Q: What does rev-vdW-DF2 give for Ir in place of one Ni atom 2.0 Å below the ferromagnetic Ni(111) surface?
A: The height of Ir above the clean surface's top atoms is -1.93 Å, the displacement of Ir from the lattice site is 0.06 Å, the distance from Ir to the nearest Ni is 2.49 Å, the Bader charge of Ir is -0.36 e, the change in the slab's magnetic moment is 0.0 μB and the largest displacement of a host atom is 0.09 Å.